Simulation summary

half-Heusler ZrPtSn, (111)-oriented surface | r2SCAN+rVV10 | surface energy: 1.94 J/m2
Zr3AlGe2Si3 (space group Fdd2, #43), (313)-oriented surface | DFT (r2SCAN) | surface energy: 1.45 J/m2
Sr4Ag2O5 (space group C2/m, #12), (20-3)-oriented surface | DFT (r2SCAN) | surface energy: 0.64 J/m2
beta-MgMoO4, (010)-oriented surface | r2SCAN+rVV10 | surface energy: 0.60 J/m2
Ag2BeSiTe4 (space group I-4, #82), (211)-oriented surface | DFT (r2SCAN) | surface energy: 0.37 J/m2
CsLaTe4 (space group P4/nbm, #125), (113)-oriented surface | r2SCAN+rVV10 | surface energy: 0.46 J/m2
ordered Ta0.5Nb0.5C (space group Fd-3m, #227), (100)-oriented surface | DFT (r2SCAN) | surface energy: 1.56 J/m2
ordered Cs2Li2CuGaSe2.5S1.5 (space group P1, #1), (010)-oriented surface | DFT (r2SCAN) | surface energy: 0.39 J/m2
Cs4ZnSe3 (space group P21/m), (101) surface | DFT (r2SCAN) | surface energy: 0.20 J/m2
Mg2Co5SiB2 (space group P4/mbm, #127), (110)-oriented surface, spin-paired calculation | DFT (r2SCAN) | surface energy: 2.48 J/m2
LiZnBeAlS4 (space group Pc, #7), (032)-oriented surface | DFT (r2SCAN) (remark: perhaps lowered by a distortion) | surface energy: 0.56 J/m2
Rb12K12AgO6Cl11 (space group C2, #5), (20-1)-oriented surface | r2SCAN+rVV10 | surface energy: 0.26 J/m2
TaW3B4 (space group Pmm2), (111) surface | DFT (r2SCAN) | surface energy: 2.57 J/m2
MgAl2GeAs4 (space group I-42m, #121), (110)-oriented surface | DFT (r2SCAN) | surface energy: 0.77 J/m2
scheelite-type YVO4, (213)-oriented surface | r2SCAN+U | surface energy: 1.07 J/m2
LaTi3NbN5 (space group Pmmn, #59), (106)-oriented surface | DFT (PBEsol) | surface energy: 1.31 J/m2